Calculated properties

Task: estimate the DFT-PBEsol result for a neutral rhodium vacancy defect (v_Rh) (site 3 of 3) in orthorhombic Sr₃Rh₈B₆ (Fmmm) (34 atoms/cell).
Answer: density of states within about 0.4 eV of the Fermi level 0.272 states/eV per atom

Q: What does DFT-PBEsol give for cobalt incorporated on the nickel sublattice (Co_Ni) (site 1 of 2) in rhombohedral BaNi₄O₈ (R3̄m) (6.25% Co doping)?
A: The density of states within about 0.4 eV of the Fermi level is 0.642 states/eV per atom, the spin polarisation near the Fermi level is 50.13 %, the net spin moment of the cell is 6.926 μB and the largest spin moment on one atom is 0.720 μB.